Simulation summary

Q: What does HISS give for a normal Si-Si bond with added chlorine near the Si(001)/SiO2 interface in model 2 (1.9 Å from interface 1 on the Si side) (remark: one site in one model; the defect moves or rebonds away from this site; its rebonding leaves an atom further out short of a bond; not checked against measurements)?
A: The ΔE_pass (molecular Cl2 reference, EF at Si midgap, negative if exothermic) is -0.39 eV and the reaction energy ΔE of defect + HCl → passivated defect + 1/2 H2 (Fermi level at Si midgap, negative when exothermic) is 0.62 eV.